We ran GGA-PBEsol on MnSnO3 (R3c) (-3% biaxial strain in the (0001) plane) (remark: doubtful) and found that its density of states within about 0.2 eV of the Fermi level is 0.112 states/eV per atom.
When rock-salt VN (Fm-3m) (on the lattice of TiN) is calculated with DFT-LDA, the density of states within about 0.2 eV of the Fermi level is 0.928 states/eV per atom, the mean Fermi velocity is 4.058 10⁵ m/s and the largest spin moment on one atom is 0.000 μB.
When TiPd₄AlI₂ (Imm2, no. 44) ((001) biaxial strain, ε = +2.4%) is calculated with DFT-LDA, the density of states within about 0.2 eV of the Fermi level is 0.670 states/eV per atom.
When CrBrCl (P4/nmm, no. 129) is calculated with TPSS, the density of states within about 0.2 eV of the Fermi level is 1.413 states/eV per atom, the spin polarisation near the Fermi level is 100 % and the largest spin moment on one atom is 3.836 μB.
We ran rSCAN on Ge₂SbGaTe₅ (P3m1, no. 156) (pressure: 3 GPa) and found that its density of states within about 0.2 eV of the Fermi level is 0.239 states/eV per atom.
We ran GGA-PBE on Ca₂CuFeO₄ (P4/mmm, no. 123) ((001) biaxial strain, ε = +3.6%) and found that its density of states within about 0.2 eV of the Fermi level is 0.308 states/eV per atom, its spin polarisation near the Fermi level is -51.30 % and its largest spin moment on one atom is 2.974 μB.
When Pt₂PdRuGe₂Si₂ (Pm, no. 6) is calculated with r²SCAN, the density of states within about 0.2 eV of the Fermi level is 0.266 states/eV per atom.
When Hf₂SiGe (Pmmm, no. 47) is calculated with DFT-LDA, the density of states within about 0.2 eV of the Fermi level is 0.419 states/eV per atom.
When CuSbF2I2 (P4mm) is calculated with PBE+D3, the density of states within about 0.2 eV of the Fermi level is 0.096 states/eV per atom.
We ran GGA-PBEsol on MnFeCo (I4mm, no. 107) (remark: doubtful) and found that its density of states within about 0.2 eV of the Fermi level is 1.393 states/eV per atom, its mean Fermi velocity is 2.757 10⁵ m/s, its spin polarisation near the Fermi level is -22.28 % and its largest spin moment on one atom is 1.454 μB.
When A15 Ta₃Ge is calculated with GGA-PBE, the density of states within about 0.2 eV of the Fermi level is 1.120 states/eV per atom.
We ran r²SCAN on FeB-type TiSi and found that its density of states within about 0.2 eV of the Fermi level is 0.265 states/eV per atom.
When BiSb (P63mc) is calculated with GGA-PBEsol (remark: doubtful), the density of states within about 0.2 eV of the Fermi level is 0.319 states/eV per atom.
When Ba₂TiTaO₆ (P4/mmm, no. 123) is calculated with AM05, the density of states within about 0.2 eV of the Fermi level is 0.214 states/eV per atom.
We ran GGA-PBEsol on CoSiC (F4̄3m, no. 216) and found that its density of states within about 0.2 eV of the Fermi level is 0.430 states/eV per atom and its mean Fermi velocity is 5.194 10⁵ m/s.
We ran rSCAN on rock-salt HfC (Fm3̄m, no. 225) and found that its density of states within about 0.2 eV of the Fermi level is 0.118 states/eV per atom.